{"formula": "C2H5 adsorbed on Ir(100)", "xc": "rev-vdW-DF2", "shortest bond from adsorbate C to surface Ir [Å]": 2.12, "longest C-H bond length within the adsorbate [Å]": 1.11, "C-C bond length within the adsorbate [Å]": 1.52}